orthorhombic LiPtLa2 (Pmc21, No. 26); PET-OMat-S (machine-learned potential); min. optical phonon freq. at Γ (imag. as negative): 44.69 cm⁻¹
monoclinic SbCl5 (P21/c, No. 14), at 4 GPa; r2SCAN+D3(BJ); a-axis length: 9.072 angstrom; lattice constant b: 11.06 angstrom; lattice constant c: 11.53 angstrom; mass per unit volume: 3.621 g/cm3; mean nearest-neighbour distance: 2.349 angstrom; minimum first-shell distance around Cl: 2.300 angstrom